Simulation summary

Formula; Space group; Method; Energy relative to the I4/mcm structure [meV/atom]
lanthanum aluminate; P6_3/mmc, #194; DFT (PBE); 219.4
cubic perovskite strontium hafnate; -; DFT (LDA); 42.68